Calculations on aluminum-site molybdenum in H-phase Ti2AlN (substituted fraction x = 1/8) with DFT-r2SCAN yield a substitution energy E_sub of 1.3 eV.
With MS0, we obtain for a neutral Gd vacancy in KGdS2 [R-3m] (28-atom cell) a total magnetization of the cell of 39 μB and a largest local spin magnetic moment μ_spin of 6.844 μB.
With AM05, we obtain for oxygen-site hydrogen in rhombohedral CrGaB2O6 [R-3, no. 148] (substituted fraction x = 1/24) a theoretical widest band gap in the vicinity of the Fermi level of 0.878 eV and a theoretical electronic gap between occupied and empty levels of 0.144 eV.
With DFT (LDA), we obtain for the (100) surface of Sc2Si3 [Fdd2] (9.0 Å film) a DOS within ~0.2 eV of E_F of 0.579 states/eV per atom.